When Cu diffusion along the coincidence interface of Ru(0001) with Si-terminated 3C-SiC(111) (matched at 4:3 surface cells, rotated by 30°, SiC strained by 1.4% and 1.4%) is calculated with DFT-PBEsol (remark: the same calculation in r2SCAN missed its lab check; an idealized interface; metastable, as the host can rebuild around the defect), the activation energy for migration of the Cu interstitial or interstitialcy along [2$\bar{1}$$\bar{1}$0] is 0.63 eV and the activation energy for migration of the Cu interstitial or interstitialcy along [01$\bar{1}$0] is 0.63 eV.